DFT results

Ge2O3Se5Sn2, isolated sheet
functional: DFT (PBEsol)
remark: doubtful: the cell and its end members may not have kept one structure
E_mix (reference: SnGeO4 and SnGeSe4 sheets of the same type): 176.0 meV/atom